Simulation summary

| Crystal | System | Theory | Remark | Result |
|---|---|---|---|---|
| Si(001)-(2×1) surface covered with adsorbed hydrogen | band of the rock of SiH2 bonded to two Si (mixed with the rock of GeH2 bonded to two Si; one mode per cell) at the reacting site before the step H* + H* → H2(g) (with one atom from each of two neighbouring top atoms that aren't dimerised (SiH-H and GeH-H); each site atom also has an outer H), in-plane cell area of 2.4 nm² | r2SCAN+rVV10 | less sure, as it couples to atoms that were held | harmonic wavenumber 412 cm-1; harmonic wavenumber with D in place of H 312 cm-1 |
| α-cristobalite SiO2(101) with 4.9 Si-CH3 per nm² | band of the Si-C stretch of CH3 bonded to Si (mixed with the motion of the slab's own bonds; 8 modes per cell), in-plane cell area of 1.6 nm² | DFT (PBEsol) | such values missed their lab check in r2SCAN+rVV10; less sure, as it couples to atoms that were held | harmonic wavenumber (intensity-weighted mean) 754 cm-1 |